Computed values

DFT-r2SCAN gives SnGa₂Ti₅ (Fmmm, No. 69) a cell length a of 9.710 Å, a unit-cell parameter b of 9.741 Å and a cell length c of 11.62 Å.
DFT-r2SCAN gives tantalum-site chromium (CrTa) (6-fold site) in TaN (P6̄2m, No. 189) (with 5.56% chromium) a cell length a of 5.194 Å, a cell length c of 2.905 Å and a relative variation of the volume per atom of -0.406 %.
DFT-PBEsol gives sulfur-site bromine (BrS) (site 2 of 2) in AgYS₂ (P2₁2₁2₁, No. 19) (site fraction 1/16) a cell length a of 4.007 Å, a unit-cell parameter b of 6.475 Å, a cell length c of 13.19 Å, an avg. dopant–NN distance (5 neighbors) of 3.054 Å and a relative variation of the volume per atom of 0.844 %.
DFT-PBEsol predicts that indium-site zinc (ZnIn) in InCu₂Ca₅ (Fmmm, No. 69) (site fraction 1/4) has a cell length a of 11.01 Å, a unit-cell parameter b of 11.03 Å, a cell length c of 14.43 Å, an avg. dopant–NN distance (10 neighbors) of 3.336 Å and a relative variation of the volume per atom of -0.957 %.